Computed values

Mn3CoNi4Al8 in I4/mmm by DFT (PBEsol) => cell volume per atom 12 A^3/atom
Li$_{12}$TaBi$_{3}$O$_{16}$ in R3m by PBEsol0 => computed bandgap energy 4.1 eV
zinc fluorotitanate in R$\bar{3}$ by HSE06 hybrid DFT => computed direct gap E$_{g}$,dir 6.575 eV
InGa$_{5}$As$_{3}$Sb$_{3}$ in P1, Zn on the Ga site (site 4 of 5), 1 out of 20 by DFT (PBEsol) (remark: doubtful) => ΔE$_{sub}$ 0.4 eV
TiCr$_{2}$, film with its surfaces parallel to the (10$\bar{1}$0) planes, around 8 Å in thickness by DFT (PBEsol) => E$_{vac}$ − E$_{F}$ 4.1 eV
Nb$_{2}$WRh$_{3}$Al$_{6}$ in Cmmm by WC (remark: doubtful: it includes the strain energy of another functional's geometry) => alloy formation enthalpy from the P4/mmm parent compounds NbRhAl$_{2}$ and WRhAl$_{2}$ -4.235 meV/atom
mercury(II) telluride in P4$_{2}$/mnm by HSE06 hybrid DFT => computed bandgap energy 0.0 eV; vs expt.: HgTe (F-43m): band gap = 0.0 eV (300 K)
CrMnFeNi$_{5}$ in Immm by WC (remark: doubtful) => density of states within about 0.4 eV of the Fermi energy 0.895 states/eV per atom, spin polarization ratio near the Fermi energy -25.89 %, max. atomic spin moment m$_{s}$ 2.809 Bohr magnetons